Simulation summary

| Crystal | Space group | Theory | net magnetization [μ_B/atom] |
|---|---|---|---|
| trigonal AsCa3LiMg3Na2Sb2Te3 | No. 157 | r²SCAN | 0.00 |